First-principles data

PET-MAD-S 1.6+D3(BJ) (machine-learned potential) predicts that GaBr₂I (P-1) (at 4 gigapascals) has a volume of 28.4 Å³ per atom.